Simulation summary

Crystal  Symmetry  Case  Method  Result
Re₄Fe₂PtNi₃  P4mm, #99  -  r2SCAN meta-GGA  density of states within about 0.2 eV of the Fermi level 0.843 states/eV per atom; spin polarisation near the Fermi level 9.01 %; largest spin moment on one atom 2.420 μB
Hf₂Co₂Au  P4/mbm, #127  -  AM05  density of states within about 0.2 eV of the Fermi level 0.967 states/eV per atom
BaLa2Ir  R-3m  +1% biaxial strain in the (0001) plane  vdW-DF-cx  density of states within about 0.2 eV of the Fermi level 0.932 states/eV per atom; energy relative to the unstrained cell 1.512 meV/atom; mean in-plane stress, positive in tension 0.604 GPa
CaCu₄In  F4̄3m, #216  under 2 GPa  HSE06 hybrid DFT  density of states within about 0.2 eV of the Fermi level 0.326 states/eV per atom